Calculated properties

ordered Ta<sub>0.5</sub>Nb<sub>0.5</sub>B<sub>2</sub> in #191 by DFT-LDA (remark: doubtful) -> average DOS within approximately ±0.4 eV of the Fermi level 0.320 states/eV per atom